Computed values

r²SCAN predicts that V at the coincidence interface of Cu(111) with Ru(0001) (one solute atom per 0.72 nm², matched at 13:12 surface cells, rotated by 16.1°, Ru strained by -2.7% and -2.7%) (remark: not checked against measurements; an idealized interface, with no sites tried inside the Ru; the conductor would break within itself first) has a free-surface segregation energy E_seg (substitutional site in bulk Cu → Ru fracture surface, negative if bound) of -0.56 eV. r2SCAN+rVV10 gives Ti-doped Cu(111)/bilayer graphene coincidence interface (one solute in every 0.66 nm², 12:13 surface cells coincident, 16.1° twist, graphene lattice strained by -1.5% and -1.5%) (remark: not checked against measurements; an idealized interface, with no sites tried inside the graphene) a free-surface segregation energy from a substitutional site in bulk Cu (negative if bound) (solute on the graphene fracture surface) of 3.40 eV. r²SCAN gives fcc Cu Σ3(111)[11̄0] symmetrical tilt grain boundary with Li solute (1 solute atom per 0.66 nm²) (remark: not checked against measurements) a free-surface segregation energy, ΔE_seg^FS, relative to substitutional solute in bulk Cu, with the solute where cleavage leaves it (negative = segregation favored) of -0.38 eV. r²SCAN predicts that Zn segregant at the coincidence interface between Cu(111) and β-Si₃N₄(0001) (area per solute 0.50 nm², supercell with 9:1 surface cells, rotation angle 0°, in-plane strains in Si₃N₄ of -0.3% and -0.3%) (remark: not checked against measurements; an idealized interface, with no sites tried inside the Si3N4; the fracture surfaces are metastable; the conductor would break within itself first; holds only for this coverage, as the guest rebuilds the face; includes a transfer of charge that parted faces wouldn't have) has a free-surface segregation energy, solute on the Si₃N₄ fracture surface, referenced to a substitutional site in bulk copper (negative if bound) of -0.85 eV. r²SCAN gives Re at the coincidence interface of Cu(111) with N-terminated WC-type TaN(0001) (one solute atom per 0.66 nm², matched at 4:3 surface cells, rotated by 30°, TaN strained by -0.6% and -0.6%) (remark: not checked against measurements; an idealized interface, with no sites tried inside the TaN; the fracture surfaces are metastable) a free-surface segregation energy of a substitutional solute in copper, segregated to the Cu fracture surface (negative if bound) of 0.11 eV.